{"compound": "CuS2 (100) on a SrTiO3 (100) substrate", "method": "r2SCAN+rVV10", "remark": "this method failed a lab check: work of separation", "work per unit area to separate the interface into two free surfaces [J/m²]": 0.694}
{"compound": "Nb deposited on InAs (100)", "method": "r2SCAN with HSE06 band edges", "remark": "this method failed a lab check: a barrier's change between two contacts on one III–V crystal; this method failed a lab check: a barrier's change between two nitrides or other such compounds on Si or Ge", "electron Schottky barrier [eV]": -0.390, "hole Schottky barrier [eV]": 0.639}
{"compound": "MoSeS on Mo0.5W0.5Se2", "method": "HSE06 with r2SCAN's spin-orbit shift", "calculated energy gap of the bottom layer [eV]": 1.76, "calculated energy gap of the top layer [eV]": 1.94}
{"compound": "B1 SrO", "method": "DD-r2SCANH with spin-orbit coupling", "DD-r²SCANH direct–fundamental gap difference E_g,dir − E_g [eV]": 0.08}
{"compound": "Sc4HfN5", "space_group": "No. 71", "system": "partner: Cu(111)", "method": "r2SCAN+rVV10", "DFT (r2SCAN+rVV10) work of adhesion to the copper (111) surface [J/m²]": 1.71, "adhesion-to-cohesion ratio for contact with copper (111) at the r²SCAN-rVV10 level": 0.46, "r2SCAN+rVV10 interfacial energy with Cu(111) [J/m²]": 1.86}
{"compound": "Fm-3m Pd(111) on P-3m1 CaZn2P2(0001)", "method": "r2SCAN+rVV10 with HSE06 band edges", "remark": "this method failed a lab check: a barrier's change between two metals on one substrate", "electron Schottky barrier [eV]": 0.807, "hole Schottky barrier [eV]": 0.689}
{"compound": "Pb(111) on MgCO3(10−14) (calcite structure)", "method": "r2SCAN+rVV10", "film–substrate separation [Å]": 3.11}
{"compound": "TaRu (101) on a HfMo2 (110) substrate", "method": "r2SCAN+rVV10", "work per unit area to separate the interface into two free surfaces [J/m²]": 5.02, "smallest cross-interface atomic separation [Å]": 2.59, "contact potential difference [eV]": 0.481}
{"compound": "Tm (0001) on a TiC (100) substrate, coincidence cell 2", "method": "r2SCAN+rVV10", "work per unit area to separate the interface into two free surfaces [J/m²]": 3.02, "smallest cross-interface atomic separation [Å]": 2.37, "contact potential difference [eV]": -1.27}
{"compound": "Fm-3m Li2Te(110) on C2/m Ga2O3(100)", "method": "r2SCAN+rVV10", "work per unit area to separate the interface into two free surfaces [J/m²]": 0.336, "smallest cross-interface atomic separation [Å]": 2.00, "dipole potential step across the interface [eV]": 0.647}
{"compound": "tetragonal YSi2 (101) on a CoSi2 (111) substrate, coincidence cell 4", "method": "r2SCAN+rVV10", "work per unit area to separate the interface into two free surfaces [J/m²]": 2.22, "smallest cross-interface atomic separation [Å]": 2.18, "contact potential difference [eV]": -1.57}
{"compound": "MoGe2 (001) on a SrS (100) substrate", "method": "r2SCAN+rVV10", "remark": "this method failed a lab check: work of separation", "work per unit area to separate the interface into two free surfaces [J/m²]": 0.760}
{"compound": "Mo (100) on a cubic TaN (100) substrate", "method": "r2SCAN+rVV10", "work per unit area to separate the interface into two free surfaces [J/m²]": 5.67, "smallest cross-interface atomic separation [Å]": 2.15, "contact potential difference [eV]": 0.784}
{"compound": "AlInAs2 (001) [zincblende (100)] grown on cubic GeTe (100)", "method": "r2SCAN+rVV10 with HSE06 band edges", "ΔE_v (film relative to the substrate) [eV]": -1.01, "ΔE_c (film relative to the substrate) [eV]": 0.109}
{"compound": "YOI/Cu2WS4 heterobilayer", "method": "HSE06 with r2SCAN's spin-orbit shift", "calculated energy gap of the bottom layer [eV]": 2.48, "calculated energy gap of the top layer [eV]": 4.44}
{"compound": "P-4m2 AlGaAs2(001) [zincblende (100)] on Pm-3m TlCl(110), fit 3", "method": "r2SCAN+rVV10", "work per unit area to separate the interface into two free surfaces [J/m²]": 0.598, "smallest cross-interface atomic separation [Å]": 2.39, "dipole potential step across the interface [eV]": 0.815}
{"compound": "corundum-structured In2O3 (0001)/Pd (001) interface", "method": "r2SCAN+rVV10", "remark": "this method failed a lab check: a work of adhesion's change between two substrates", "reversible work per unit area to separate the interface into two free surfaces [J/m²]": 1.58, "min(W_sep, 2γ_metal) [J/m²]": 1.58, "contact angle θ [degrees]": 104}
{"compound": "Zn2GeS4", "space_group": "No. 121", "method": "DFT-r2SCAN", "volume per atom [Å³/atom]": 21.2}
{"compound": "Nb6FePt", "space_group": "No. 200", "method": "r2SCAN+rVV10", "volume per atom [Å³/atom]": 16.9}
{"compound": "InP (111)B on a SrIn2P2 (0001) substrate, coincidence cell 2", "method": "r2SCAN+rVV10", "work per unit area to separate the interface into two free surfaces [J/m²]": 1.83, "smallest cross-interface atomic separation [Å]": 2.49, "dipole potential step across the interface [eV]": 1.24}
{"compound": "TiSe2 (0001) on a FeAs2 (001) substrate", "method": "r2SCAN+rVV10", "smallest cross-interface atomic separation [Å]": 2.37, "dipole potential step across the interface [eV]": 0.885}
{"compound": "P6/mmm YB2(11-20) on C2/m Al2O3(100)", "method": "r2SCAN+rVV10", "remark": "this method failed a lab check: work of separation", "work per unit area to separate the interface into two free surfaces [J/m²]": 1.03}
{"compound": "SnSr on HfO2", "method": "r2SCAN with HSE06 band edges", "remark": "a learned potential made the glass; doubtful", "hole Schottky barrier [eV]": 4.64}
{"compound": "CaGa4O7", "space_group": "No. 15", "method": "DFT-r2SCAN", "K_0 [GPa]": 114}